DFT results

Pd$_{6}$InSb$_{2}$ (P-62m, #189) was studied in r2SCAN (remark: metallic, and in good metals electrons carry most of the heat), where its ratio of bulk to shear moduli (K/G) equals 3.48, its longitudinal wave velocity equals 4.23 km/s, its shear sound velocity equals 1.93 km/s, its mean acoustic wave velocity equals 2.17 km/s, its θ$_{Debye}$ equals 251 K and its κ$_{L}$,min equals 0.68 W/m·K.
Within r2SCAN, Ni$_{4}$CuSb (C2/m, #12) (remark: metallic, and in good metals electrons carry most of the heat) is found to have a ratio of bulk to shear moduli (K/G) of 2.96, a longitudinal wave velocity of 5.31 km/s, a shear sound velocity of 2.56 km/s, a mean acoustic wave velocity of 2.88 km/s, a θ$_{Debye}$ of 374 K and a κ$_{L}$,min of 1.1 W/m·K.
perovskite LaLuO$_{3}$ was studied in r2SCAN, where its ratio of bulk to shear moduli (K/G) equals 2.07, its longitudinal wave velocity equals 5.57 km/s, its shear sound velocity equals 3.02 km/s, its mean acoustic wave velocity equals 3.37 km/s, its θ$_{Debye}$ equals 410 K and its κ$_{L}$,min equals 1.1 W/m·K.
Pd$_{4}$Ag$_{4}$Au (I4/mmm, #139) was studied in r2SCAN (remark: metallic, and in good metals electrons carry most of the heat), where its ratio of bulk to shear moduli (K/G) equals 3.21, its longitudinal wave velocity equals 4.09 km/s, its shear sound velocity equals 1.92 km/s, its mean acoustic wave velocity equals 2.16 km/s, its θ$_{Debye}$ equals 254 K and its κ$_{L}$,min equals 0.69 W/m·K.
Within r2SCAN, Fe$_{2}$Se$_{3}$ (C2/m, #12) is found to have a ratio of bulk to shear moduli (K/G) of 1.84, a longitudinal wave velocity of 3.85 km/s, a shear sound velocity of 2.16 km/s, a mean acoustic wave velocity of 2.40 km/s, a θ$_{Debye}$ of 265 K and a κ$_{L}$,min of 0.62 W/m·K.
Within r²SCAN+U, NbV$_{2}$O$_{6}$ (P1, #1) is found to have a ratio of bulk to shear moduli (K/G) of 2.06, a longitudinal wave velocity of 7.25 km/s, a shear sound velocity of 3.93 km/s, a mean acoustic wave velocity of 4.39 km/s, a θ$_{Debye}$ of 580 K and a κ$_{L}$,min of 1.7 W/m·K.
HfZr2Sb3 (Cmcm) was studied in r2SCAN (remark: metallic, and in good metals electrons carry most of the heat), where its ratio of bulk to shear moduli (K/G) equals 1.64, its longitudinal wave velocity equals 4.58 km/s, its shear sound velocity equals 2.66 km/s, its mean acoustic wave velocity equals 2.95 km/s, its θ$_{Debye}$ equals 306 K and its κ$_{L}$,min equals 0.67 W/m·K.
Within r²SCAN+rVV10, C$_{28}$H$_{32}$Br$_{2}$CuN$_{8}$O$_{2}$ (P-1, #2) is found to have a ratio of bulk to shear moduli (K/G) of 3.12, a longitudinal wave velocity of 3.51 km/s, a shear sound velocity of 1.66 km/s, a mean acoustic wave velocity of 1.87 km/s, a θ$_{Debye}$ of 261 K and a κ$_{L}$,min of 0.83 W/m·K.